formula  space group  functional  shear modulus [GPa]  Young's modulus [GPa]  Poisson ratio  density [g/cm³]  hydrostatic bulk modulus [GPa]  universal anisotropy index
Pt5Cu  C2/m  r²SCAN  73.2  200  0.37  19.5  253  0.45
La-Nb-Sn compound LaNb6Sn6  P6/mmm  r²SCAN  81.0  200  0.23  8.27  125  0.01
SrLa2AlN (strontium lanthanum aluminum nitride)  P4/mmm  r2SCAN+rVV10  40.7  100  0.23  5.03  61.1  0.06
Nb2Mn3Si  P63/mmc  r²SCAN  113  279  0.24  7.67  180  0.03
C8H20N6NiS2  P-1  r2SCAN+rVV10  5.9  15.8  0.33  1.66  14.4  11
Ag2HfAs2O6  C2/m  r²SCAN  24.9  64.1  0.29  5.72  35.7  3.9
Sr-In-Sn compound Sr4In3Sn  Pmm2  r²SCAN  21.1  51.7  0.22  4.71  30.6  0.42
Fe2AlGe (iron aluminum germanide)  Fm-3m  r²SCAN  110  253  0.15  7.49  121  0.07